Simulation summary

We ran r2SCAN+rVV10 on zirconium trisulfide in P21/m (at T = 300 K) and found that its percentage ratio of third-order to harmonic forces under classical thermal sampling is 16, its percent 4-phonon contribution to τ⁻¹ of heat-carrying phonons is 9 and its Wigner coherence term as a percentage of total κL is 1.
We ran r2SCAN meta-GGA on Ca3 O6 Ru1 in P21/c (at T = 600 K) and found that its percentage ratio of third-order to harmonic forces under classical thermal sampling is 24, its percent 4-phonon contribution to τ⁻¹ of heat-carrying phonons is 20 and its Wigner coherence term as a percentage of total κL is 41.
When MgBeS2 in Cm (at 600 K) is calculated with r2SCAN meta-GGA, the percentage ratio of third-order to harmonic forces under classical thermal sampling is 25, the percent 4-phonon contribution to τ⁻¹ of heat-carrying phonons is 11 and the Wigner coherence term as a percentage of total κL is 3.
We ran r2SCAN+U on α-manganese dioxide (at T = 300 K) and found that its percentage ratio of third-order to harmonic forces under classical thermal sampling is 13, its percent 4-phonon contribution to τ⁻¹ of heat-carrying phonons is 2 and its Wigner coherence term as a percentage of total κL is 0.00.